zircon-type HfSiO₄, Ti_Hf–B_Si pair, charge 0, spin 1/2, about Cs symmetry, nucleus: Si with 4 O at 1.61 to 1.63 Å, 3.87 Å from the atom with the most spin by DFT-HSE06 (remark: a lower, rearranged state exists; the isotropic part lacks core polarization) => Si-29 contact hyperfine constant 1.44 MHz, ²⁹Si anisotropic HFCC A_aniso (A∥ = A_iso + 2A_aniso) -0.24 MHz
Si(100)-(2×1), with one H on each dimer atom, etch step H2O2(g) → H2O (near the surface, with no covalent bond to it) + O (on the site's neighbour Si and a further Si), with the surface's Si-Si and As-Si parted (the first reaction of H2O2 near the Si-Si back bond of (*Si)2(*SiH)SiH; doped with As; As in place of a subsurface Si, two bonds from the site), 1.18 nm² cell by r2SCAN+rVV10 (remark: a state is metallic, and so sensitive to the k-mesh; for very heavy doping, and the dopant's effect is uncertain by about 0.1 eV) => vibrational zero-point correction to the product energy with respect to the infinitely separated reactants 0.01 eV
hydrogenated amorphous silicon, with 10% H (modelled as H12Si108), reaction Si-Si + HCl → Si-Cl + H-Si of one molecule with one Si-Si bond, mean over 2 typical bonds by r2SCAN+rVV10 (remark: barely checked against measurements; a learned potential made the glass; some cells of the glass have a lower form; probably about 0.2 eV too low, to judge by coupled cluster on molecules; many such bonds gave no path; the molecule may have easier ways to react; at some sites the attacked bond doesn't fully break) => energy of the activated complex relative to the free gas and the bare glass 0.80 eV
4H-SiC, Va_C–Al_Si pair, in its lowest form at each charge by DD-r2SCAN (remark: not checked against measurements) => P_min (q = +1, EF at VBM), lowest principal value of the elastic dipole tensor Pij (P > 0 for expansion) -0.9 eV, intermediate principal component of the defect elastic dipole in charge state +1, Fermi energy at the valence-band maximum, positive for a defect that expands the host 5.0 eV, highest principal component of the elastic dipole tensor, P_max (charge state +1, Fermi level at the valence band maximum, positive for expansion of the host) 5.0 eV
rhombohedrally stacked bilayer MoGe₂N₄ (AbBcBbA–BcCaCcB), sites lettered from the bottom, anions in capitals by optB86b-vdW (remark: not checked against measurements) => valence band maximum with respect to the top-surface vacuum level -5.552 eV, E_CBM w.r.t. the vacuum above the top surface -4.698 eV
amorphous indium gallium oxide (1:5 In:Ga) with one O replaced by Cl, at an O site originally bonded to Ga at 1.87 Å, Ga at 1.91 Å, Ga at 1.92 Å by DFT-r2SCAN (remark: a learned potential made the glass; not checked against measurements; one site in one model; one of its charges may have a lower form; includes a lasting rearrangement of the glass; in a larger cell the conduction band may take its electrons) => (+/−) charge transition level below the CBM -1.26 eV
Au(100) + 11.9 Cl/nm² (adsorbed on the bare surface), 1.34 nm² cell by RPBE//r2SCAN+rVV10 (remark: a rebuilt layer, which a real surface needn't reach; r2SCAN+rVV10 missed its lab check on level shifts) => vacuum level relative to the Fermi level 6.56 eV, change in surface work function compared with the surface before modification 1.71 eV
amorphous indium gallium oxide with an atomic In:Ga ratio of 1:2, Ga atom (bonded to 5 O; 2.56 Å from the defect) at an O vacancy holding one H (charge -1; as H on metal; the missing O was bonded to 1 In and 2 Ga; nearest metals Ga at 1.5 Å, In at 1.6 Å, Ga at 2.3 Å, Ga at 3.3 Å and In at 3.4 Å) by HSE06 on r2SCAN geometries (remark: such values missed their lab check; a learned potential made the glass; metals trap two of the electrons, and in HSE06 such forms are almost never as stable as charge +1) => ⁷¹Ga quadrupolar coupling constant C_Q -13.5 MHz
Pca2₁ Hf₀.₅Zr₀.₅O₂ with 3.12% Be on cation sites, compensated by vacancies on 1.56% of O sites, (001) film at 0% biaxial strain, one quasi-random Zr16Hf15BeO63 cell, uniform polarization reversal with the polar and spacer layers swapping roles by HSE06 on r2SCAN+rVV10 geometries (remark: not checked against measurements) => polarisation switching barrier 47.3 meV per formula unit
amorphous InGaZnO4 of low density (5.24 g/cm³), Ga atom (with a share of the trapped electrons; neighbours O at 1.90, 1.91 and 1.96 Å; nearest metal Zn at 2.47 Å; 1.47 Å from the defect) at an O vacancy holding one H (charge -1; as H on metal; the missing O was bonded to 1 In, 1 Ga and 1 Zn; nearest metals Ga at 1.5 Å, Zn at 1.7 Å, In at 2.3 Å, Zn at 3.0 Å and Zn at 3.3 Å) by r2SCAN ΔSCF (remark: not checked against measurements; a learned potential made the glass; it may ionize in a larger cell; metals trap two of the electrons, and in HSE06 such forms are almost never as stable as charge +1; without the cell's charged background, about 0.2 eV higher per unit of positive charge) => Ga 2p BE shift vs. mean Ga BE of the defect-free film -0.66 eV
the reaction Ti(CH3)Cl3* + H* → Ti(CH3)Cl2* + HCl* on Si-terminated C49-TiSi2(021) (axes a < c < b) by RPBE//rev-vdW-DF2 (remark: an adsorbed state has a lower form, perhaps behind a barrier; only an estimate, as no saddle converged) => Ea relative to separately adsorbed reactants 1.55 eV
amorphous indium gallium oxide with an atomic In:Ga ratio of 1:1, Ga atom (bonded to 4 O; 3.97 Å from the defect) at an O vacancy with one H 2.6 Å away (charge -1; as H on metal; the missing O was bonded to 2 In and 1 Ga; the metals nearest to the vacant site are Ga at 1.6 Å, In at 1.9 Å, In at 2.0 Å, Ga at 3.6 Å and In at 3.7 Å) by DFT-r2SCAN (remark: such values missed their lab check; a learned potential made the glass; metals trap two of the electrons, and in HSE06 such forms are almost never as stable as charge +1) => ⁷¹Ga quadrupolar coupling constant C_Q -20.4 MHz, ηQ 0.59
monoclinic ZrO₂, Fᵢ–La_Zr pair, charge -2, atom: O with 3 Zr at 2.01 to 2.89 Å, 1 La at 2.37 Å, 1 F at 2.40 Å and 1 O at 2.41 Å, 2.4 Å from the defect by DFT-r2SCAN => net Bader charge on O in the ground state -1.28 e, Bader charge difference Δq of O (defective minus pristine crystal) 0.02 e
reaction SiH3N(CH3)2* → N(CH3)2* + SiH3* on Si-terminated CoSi2(111) precovered with 2.7 Me-amd per nm², 1.49 nm² cell, Me-amd: N,N'-dimethylacetamidinate by harmonic transition-state theory on r2SCAN+rVV10//rev-vdW-DF2 (remark: the same calculation in rev-vdW-DF2 missed its lab check on clean surfaces' barriers; an adsorbed state may be short-lived; the layer has a lower arrangement that the search missed; the layer rearranges into a higher form than its reference, and a lower one may exist; only an estimate, as no saddle converged; may be too fast, as any rise to the separated fragments isn't counted) => log10(kf/s⁻¹) at 200 °C -0.9, log10(kf/s⁻¹) at 300 °C 1.0, log10(kf/s⁻¹) at 400 °C 2.4
bixbyite In₂O₃ (Ia-3), C_O center, net spin 0 μB at charge +6 and 1 μB at charge +5 by DFT-HSE06 (remark: it has rearranged away from the named sites; one charge is never the lowest (negative U); an unsure charge correction; the host also self-traps holes; such energies were too low in their lab check) => vertical luminescence energy for valence-band hole capture, initial defect charge +5 0.87 eV
decomposition of the NO adsorbate to N and O adatoms on aluminum-terminated NiAl(100) by rev-vdW-DF2 (remark: not checked against measurements) => reaction energy at infinite separation of the adsorbed species -2.72 eV
bare Cu(100) slab, Zr atom (bonded to 4 Cl, and to 5 Cu of the surface) of intact adsorbed ZrCl4, coverage 0.99 per nm² by r2SCAN ΔSCF on r2SCAN+rVV10 geometries (remark: not checked against measurements; less sure for a transition metal in a compound) => work-function-corrected Zr 3d5/2 binding energy shift vs. Zr with 4 bonded Cl neighbours in ZrCl₄ vapour (Φ of the adsorbate-free surface added) -4.21 eV, initial-state Zr 3d5/2 binding energy shift (vs. Zr bound to 4 Cl in gaseous ZrCl₄, work function of the adsorbate-free surface added) -0.78 eV, final-state (FS) term of the Zr 3d5/2 CLS (ref. Zr bound to 4 Cl in ZrCl₄ gas, adsorbate-free surface WF added) -3.43 eV
CaAg₂ (Imma) by r2SCAN + Boltzmann transport (remark: this method missed its lab check) => phonon-limited electrical resistivity along a at 673 K 13.3 μΩ-cm, electron-phonon resistivity at 673 K along [010] 24.5 μΩ-cm, ρph along the c axis at 673 K 18.9 μΩ-cm, average electrical resistivity over crystal directions at 673 K, phonon scattering only 17.8 μΩ-cm
gaseous zirconium tetrafluoride (ZrF4), Zr atom (bonded to 4 F), isolated molecule by all-electron r2SCAN ΔSCF on r2SCAN+rVV10 geometries (remark: its lab check passed, but lacked some of these elements; less sure for a transition metal in a compound) => EB(Zr 3d5/2) − EB(Zr 3d5/2 of Zr bonded to 4 Cl in gas-phase ZrCl₄) 1.24 eV
the 180° domain wall on (110) in polar orthorhombic (Pca21) HfO2, with the tetragonal pattern reversed and the polar layers shifted by half a cell by HSE06 on r2SCAN+rVV10 geometries (remark: not checked against measurements) => domain wall energy density 763.5 mJ/m², Em of the whole wall for one step, with O retained in its cation tetrahedron 124.5 mJ/m²
SiCl₃ adsorbed on silicon-terminated NbSi₂(10-12) after deposition of 3.9 at./nm² of silicon, 1.53 nm² cell by rev-vdW-DF2 (remark: the surface itself rearranges; the search may have missed a lower arrangement of the layer) => q_ads (Bader) -0.23 e, change in work function due to adsorption 0.27 eV, ω_max of the adsorbate (harmonic) 550 cm⁻¹
the reaction SiBrCl2* → SiCl2* + Br* on Sc/Si-terminated ScSi(010) (axes c < a < b) by rev-vdW-DF2 (remark: not checked against measurements) => reaction energy at infinite separation of the adsorbed species -1.26 eV
alpha-Al₂O₃ (R-3c), Hᵢ–Si_Al pair, net spin 0 μB at charge 0 and 1 μB at charge -1 by DD-r2SCAN (remark: such barriers missed their lab check, and real ones can be far lower) => activation barrier for capture of an electron at charge 0, Marcus model 0.07 eV
Al5W (P6322), interstitial O next to a vacancy of Al, vacancy on the 2d Al site, in a hole beside the vacant site by DFT-PBEsol (remark: not checked against measurements; probably only metastable against splitting into two defects) => defect formation energy relative to the lowest-energy O site at the Al-rich limit where a native defect becomes spontaneous 3.08 eV, defect formation energy relative to the lowest-energy O site at the W-rich limit where a native defect becomes spontaneous 2.59 eV, relative formation energy of O (most stable site = 0) at chemical potentials midway between the two limits 2.83 eV